Computed values

Q: What does r2SCAN molecular dynamics give for the recoil ejection of SiHCl2 from the surface of H-passivated Si(110) (initially one H per top-layer Si) with HCl added at a coverage of 4.8 nm⁻² (kick along the outward normal to the group SiHCl2 as a whole, which has 1 Si-Si bond to the surface and whose Si lies 1.91 Å below the highest atom, 1.25 nm² cell at 0 K, one trajectory after a recoil of 4.862 eV) (remark: may be off, as the trajectory didn't conserve energy well)?
A: The outward z-displacement of SiHCl₂ at time 18.39 fs is 0.550 angstrom, the outward z-displacement of SiHCl₂ at time 35.99 fs is 1.03 angstrom, the outward z-displacement of SiHCl₂ at time 55.79 fs is 1.50 angstrom, the outward z-displacement of SiHCl₂ at time 82.19 fs is 2.02 angstrom, the outward z-displacement of SiHCl₂ at time 117.39 fs is 2.51 angstrom and the outward z-displacement of SiHCl₂ at time 299.99 fs is 3.00 angstrom.